DFT results

hydroxylated α-Al2O3(0001), with 15.3 bridging OH per nm², C atom (in a molecule with no bond to the surface; bonded to 2 N) of intact adsorbed 1,3-dimethylimidazol-2-ylidene, coverage 0.73 per nm² by r2SCAN on r2SCAN+rVV10 geometries -> Bader charge of C (ground state) 0.82 e, Bader charge of C (with the core hole, counting its charge) 0.00 e, adsorbate's gain of Bader electrons with the core hole (which overstates the charge transfer) 0.12